When Lu1 O6 Pa1 Sr2 [P21/c] is calculated with r²SCAN shifted to the HSE06 gap, the n (λ = 589 nm, E at 46° to c) is 1.92, the refractive index nb at 589 nm is 1.93 and the index of refraction at 589 nm along a principal axis tilted 11° from a is 1.94. When Ba1 Cl2 Eu1 H2 O2 [P3m1] is calculated with r²SCAN+U, the average europium spin moment with its induced spin polarisation included is 6.99 Bohr magnetons.